First-principles data

We ran LAK on r2SCAN geometries on an In atom (with a share of the trapped electrons; neighbours O at 2.18, 2.22, 2.37, 2.38 and 2.52 Å; nearest metal Ga at 2.72 Å; 3.42 Å from the defect) at an O vacancy holding one H (charge -1; as H on metal; the missing O was bonded to 2 In and 1 Ga; nearest metals Ga at 1.9 Å, In at 2.1 Å, In at 2.3 Å, In at 3.2 Å and Ga at 3.3 Å) in non-crystalline In-Ga oxide of metal composition In:Ga = 2:1 (remark: such values missed their lab check, which had only other elements; a learned potential made the glass; metals trap two of the electrons, and in HSE06 such forms are almost never as stable as charge +1) and found that its ¹¹⁵In nuclear quadrupole coupling constant (C_Q) is -295 MHz and its EFG tensor asymmetry is 0.61.
We ran HSE06 on r2SCAN geometries on an In atom (bonded to 5 O at 2.08 to 2.16 Å) in amorphous In2O3 (defect-free, quenched sample 7) (remark: such values missed their lab check, which had only other elements; a learned potential made the glass) and found that its ¹¹⁵In nuclear quadrupole coupling constant (C_Q) is 179 MHz.
When an In atom (bonded to 5 O; 2.85 Å from the defect) at interstitial H (charge +1; as a hydroxyl; nearest metals In at 2.5 Å, In at 2.6 Å, In at 2.7 Å, In at 2.8 Å and Zn at 2.9 Å) in non-crystalline In-Zn oxide of metal composition In:Zn = 5:1 is calculated with DFT-r2SCAN (remark: such values missed their lab check, which had only other elements; a learned potential made the glass), the ¹¹⁵In nuclear quadrupole coupling constant (C_Q) is 300 MHz and the EFG tensor asymmetry is 0.85.
When an In atom (bonded to 6 O; 3.74 Å from the defect) at interstitial H (charge -1; as H on metal; nearest metals In at 1.8 Å, Ga at 2.1 Å, In at 2.7 Å, In at 2.9 Å and In at 3.3 Å) in non-crystalline In-Ga oxide of metal composition In:Ga = 3:1 is calculated with LAK on r2SCAN geometries (remark: such values missed their lab check, which had only other elements; a learned potential made the glass; usually not the lowest form at this charge; the sign means little, as η is near 1), the ¹¹⁵In nuclear quadrupole coupling constant (C_Q) is 113 MHz.
When an In atom (bonded to 6 O; 2.86 Å from the defect) at interstitial H (charge -1; as a hydroxyl; nearest metals In at 2.3 Å, In at 2.5 Å, Zn at 2.5 Å, Zn at 2.6 Å and Zn at 2.7 Å) in amorphous In-Ga-Zn oxide (In:Ga:Zn = 2:1:3) is calculated with DFT-r2SCAN (remark: such values missed their lab check, which had only other elements; a learned potential made the glass; metals trap two of the electrons, and in HSE06 such forms are almost never as stable as charge +1), the ¹¹⁵In nuclear quadrupole coupling constant (C_Q) is 135 MHz and the EFG tensor asymmetry is 0.49.
We ran DFT-r2SCAN on an In atom (bonded to 6 O at 2.05 to 2.40 Å) in amorphous phase of In-Ga-Zn-O with 3:1:1 cation stoichiometry (non-defective cell, melt-quench realization 6) (remark: such values missed their lab check, which had only other elements; a learned potential made the glass) and found that its ¹¹⁵In nuclear quadrupole coupling constant (C_Q) is -205 MHz and its EFG tensor asymmetry is 0.69.
When an In atom (bonded to 6 O; to 5 O without the defect; 3.00 Å from the defect) at interstitial H (charge -1; as a hydroxyl; nearest metals Zn at 2.4 Å, Zn at 2.5 Å, In at 2.7 Å, In at 2.8 Å and In at 3.0 Å) in amorphous In-Zn oxide (In:Zn = 2:1) is calculated with LAK on r2SCAN geometries (remark: such values missed their lab check, which had only other elements; a learned potential made the glass; metals trap two of the electrons, and in HSE06 such forms are almost never as stable as charge +1; includes a lasting rearrangement of the glass), the ¹¹⁵In nuclear quadrupole coupling constant (C_Q) is -167 MHz.
When an In atom (bonded to 5 O at 2.12 to 2.16 Å) in non-crystalline In-Ga oxide of metal composition In:Ga = 1:1 (non-defective cell, melt-quench realization 8) is calculated with DFT-r2SCAN (remark: such values missed their lab check, which had only other elements; a learned potential made the glass), the ¹¹⁵In nuclear quadrupole coupling constant (C_Q) is 281 MHz and the EFG tensor asymmetry is 0.34.
We ran HSE06 on r2SCAN geometries on an In atom (with a share of the trapped electrons; neighbours O at 2.16, 2.24, 2.26 and 2.27 Å; nearest metal In at 2.87 Å; 1.71 Å from the defect) at an O vacancy with one H 2.6 Å away (charge -1; as H on metal; the missing O was bonded to 3 In; the metals nearest to the vacant site are In at 1.7 Å, In at 1.8 Å, In at 2.3 Å, In at 3.1 Å and Ga at 3.4 Å) in amorphous phase of In-Ga-Zn-O with 2:1:1 cation stoichiometry (remark: such values missed their lab check, which had only other elements; a learned potential made the glass; it may ionize in a larger cell; metals trap two of the electrons, and in HSE06 such forms are almost never as stable as charge +1) and found that its ¹¹⁵In nuclear quadrupole coupling constant (C_Q) is -276 MHz and its EFG tensor asymmetry is 0.21.
When an In atom (bonded to 4 O; 3.83 Å from the defect) at interstitial H (charge -1; as a hydroxyl; nearest metals Ga at 2.3 Å, Ga at 2.6 Å, Zn at 2.6 Å, Ga at 2.7 Å and In at 2.9 Å) in amorphous In-Ga-Zn oxide (In:Ga:Zn = 3:2:1) is calculated with HSE06 on r2SCAN geometries (remark: such values missed their lab check, which had only other elements; a learned potential made the glass; it may ionize in a larger cell; metals trap two of the electrons, and in HSE06 such forms are almost never as stable as charge +1), the ¹¹⁵In nuclear quadrupole coupling constant (C_Q) is -190 MHz.
When an In atom (with a share of the trapped electrons; neighbours O at 2.19, 2.20, 2.26, 2.28 and 2.44 Å; nearest metal Ga at 3.07 Å; 1.91 Å from the defect) at an O vacancy (charge 0; the missing O was bonded to 2 In and 2 Ga; nearest metals Ga at 1.7 Å, In at 1.9 Å, Ga at 2.6 Å, In at 2.7 Å and Ga at 3.6 Å) in amorphous phase of In-Ga-Zn-O with 2:3:1 cation stoichiometry is calculated with HSE06 on r2SCAN geometries (remark: such values missed their lab check, which had only other elements; a learned potential made the glass), the ¹¹⁵In nuclear quadrupole coupling constant (C_Q) is 156 MHz and the EFG tensor asymmetry is 0.37.
When an In atom (bonded to 6 O at 2.09 to 2.30 Å) in amorphous phase of In-Ga-Zn-O with 4:1:1 cation stoichiometry (non-defective cell, melt-quench realization 5) is calculated with DFT-r2SCAN (remark: such values missed their lab check, which had only other elements; a learned potential made the glass; the sign means little, as η is near 1), the ¹¹⁵In nuclear quadrupole coupling constant (C_Q) is 163 MHz and the EFG tensor asymmetry is 0.96.
We ran DFT-r2SCAN on an In atom (bonded to 4 O and 1 H; to 5 O without the defect; 1.95 Å from the defect) at an O vacancy holding two H (charge +2; as one H on metal and a hydroxyl; the missing O was bonded to 2 In and 2 Zn; nearest metals Zn at 1.9 Å, In at 2.4 Å, Zn at 2.7 Å, In at 2.7 Å and Zn at 3.1 Å) in non-crystalline In-Zn oxide of metal composition In:Zn = 1:2 (remark: such values missed their lab check, which had only other elements; a learned potential made the glass) and found that its ¹¹⁵In nuclear quadrupole coupling constant (C_Q) is 269 MHz and its EFG tensor asymmetry is 0.81.
We ran LAK on r2SCAN geometries on an In atom (bonded to 4 O; 3.35 Å from the defect) at interstitial H (charge -1; as a hydroxyl; nearest metals Zn at 2.5 Å, In at 2.7 Å, In at 2.8 Å, In at 3.0 Å and Zn at 3.1 Å) in amorphous phase of In-Ga-Zn-O with 2:1:2 cation stoichiometry (remark: such values missed their lab check, which had only other elements; a learned potential made the glass; metals trap two of the electrons, and in HSE06 such forms are almost never as stable as charge +1; includes a lasting rearrangement of the glass) and found that its ¹¹⁵In nuclear quadrupole coupling constant (C_Q) is 194 MHz.
When an In atom (bonded to 5 O at 2.12 to 2.25 Å) in amorphous phase of In-Ga-Zn-O with 10:1:1 cation stoichiometry (non-defective cell, melt-quench realization 5) is calculated with HSE06 on r2SCAN geometries (remark: such values missed their lab check, which had only other elements; a learned potential made the glass), the ¹¹⁵In nuclear quadrupole coupling constant (C_Q) is -146 MHz.
When an In atom (bonded to 6 O at 2.07 to 2.31 Å) in amorphous phase of In-Ga-Zn-O with 5:1:6 cation stoichiometry (non-defective cell, melt-quench realization 6) is calculated with DFT-r2SCAN (remark: such values missed their lab check, which had only other elements; a learned potential made the glass), the ¹¹⁵In nuclear quadrupole coupling constant (C_Q) is -202 MHz and the EFG tensor asymmetry is 0.50.
When an In atom (bonded to 5 O; 2.83 Å from the defect) at an O vacancy (charge +2; the missing O was bonded to 2 In and 2 Zn; nearest metals Zn at 2.4 Å, In at 2.5 Å, Zn at 2.7 Å, In at 2.8 Å and Zn at 2.9 Å) in non-crystalline In-Zn oxide of metal composition In:Zn = 1:1 is calculated with DFT-r2SCAN (remark: such values missed their lab check, which had only other elements; a learned potential made the glass), the ¹¹⁵In nuclear quadrupole coupling constant (C_Q) is -98 MHz and the EFG tensor asymmetry is 0.82.
We ran DFT-r2SCAN on an In atom (bonded to 4 O and 1 H; to 5 O without the defect; 1.80 Å from the defect) at an O vacancy holding two H (charge 0; as two H on metals; the missing O was bonded to 1 In, 1 Ga and 1 Zn; nearest metals Zn at 1.8 Å, Ga at 2.1 Å, In at 2.6 Å, Ga at 3.1 Å and Ga at 3.2 Å) in amorphous phase of In-Ga-Zn-O with 1:2:1 cation stoichiometry (remark: such values missed their lab check, which had only other elements; a learned potential made the glass) and found that its ¹¹⁵In nuclear quadrupole coupling constant (C_Q) is -235 MHz and its EFG tensor asymmetry is 0.82.
When an In atom (bonded to 6 O; 3.64 Å from the defect) at an O vacancy with one H 3.7 Å away (charge +1; as H on metal; the missing O was bonded to 3 In and 1 Zn; the metals nearest to the vacant site are Zn at 1.6 Å, In at 2.1 Å, In at 2.6 Å, Zn at 3.0 Å and In at 3.0 Å) in amorphous In-Ga-Zn oxide (In:Ga:Zn = 5:1:3) is calculated with DFT-r2SCAN (remark: such values missed their lab check, which had only other elements; a learned potential made the glass), the ¹¹⁵In nuclear quadrupole coupling constant (C_Q) is 206 MHz and the EFG tensor asymmetry is 0.73.